We ran optPBE-vdW on Nb4SiGe3Se4 (I-42m) (remark: doubtful: the cell and its end members may not have kept one structure) and found that its energy of mixing from NbSiSe and NbGeSe in the P4/nmm structure is -6.375 meV/atom.